Simulation summary

TiFe4Pd [F-43m, cubic]; r²SCAN; μ_0M 1.37 T; Fermi-level spin polarization -75 %
MnFe2SnN [P4/mmm, tetragonal]; r²SCAN; μ_0M 0.32 T; Fermi-level spin polarization -34 %